Simulation summary

Q: What does r2SCAN meta-GGA give for TaVPd (P4mm, #99) (1.5 GPa)?
A: The mean atomic volume is 15.3 Å³ per atom.

Q: What does DFT (PBEsol) give for TiNb₄Pt₃ (Cmmm, #65)?
A: The mean atomic volume is 16.1 Å³ per atom.

Q: What does DFT (PBEsol) give for CeBiTe (P4/nmm)?
A: The mean atomic volume is 29.7 Å³ per atom.

Q: What does SevenNet-l3i5+D3(BJ) (machine-learned potential) give for C₄H₂₀Al₄Cl₂P₂O₆ (P-1, #2)?
A: The mean atomic volume is 10.7 Å³ per atom.

Task: estimate the r2SCAN meta-GGA result for In₄NPBi₂ (P3m1, #156) (8 GPa).
Answer: mean atomic volume 23.0 Å³ per atom

Q: What does HSE12 give for RuCoPt₂Al₆ (P3m1, #156)?
A: The mean atomic volume is 15.0 Å³ per atom.

Task: estimate the DFT (PBEsol) result for ordered In₀.₇₅Al₀.₂₅As₀.₅Sb₀.₅ (P3m1, #156).
Answer: mean atomic volume 29.9 Å³ per atom

Q: What does SevenNet-l3i5 (machine-learned potential) give for ordered Zr₀.₅Ti₀.₅O₂ (P2/c, #13) (ε_biax = -2% in the (010) plane)?
A: The mean atomic volume is 10.9 Å³ per atom.